Compound; Space group; Method; Result
Mg4Ag5Al; P4/mmm, #123; r2SCAN; "bare conduction-electron plasma energy Ep 7.60 eV; smallest principal Drude plasma energy ħω_p 7.25 eV; energy of the lowest plasmon mode 8.60 eV; LSPR quality factor −ε′/ε″ (λ = 633 nm) 0.44; solar absorptance at zero transmittance 22 %; visible transmittance T_vis at a film thickness of 10 nm 16 %"
PdF2; P21/c, #14; r2SCAN+rVV10 shifted to the HSE06 gap; "index of refraction at 589 nm approximately perpendicular to the bc-plane 2.01; refractive index along the b axis at 589 nm 2.18; n (λ = 589 nm, E at 9° to c) 2.35"